* hydroxylated hexagonal La₂O₃(0001) (10.0 OH/nm²), surface O atom (bonded to 2 La, and to Zr of the adsorbate; 0.2 Å below the adsorbate-free surface's top heavy atom; one of 2 alike) beside the adsorbed product of the step O-H* + O-Zr(NEtMe)3* → (O)2Zr(NEtMe)2* + HNEtMe (earlier: Zr(NEtMe)4 binds at O-H and loses NEtMe as HNEtMe), surface coverage 0.83 nm⁻²: r²SCAN+rVV10 (remark: one of several forms of this termination; the surface is metastable, as it has a lower form; the product may have lower forms) internuclear distance of the oxygen-lanthanum bond 2.46 angstrom, O(surface)-Zr(adsorbate) bond distance 1.98 angstrom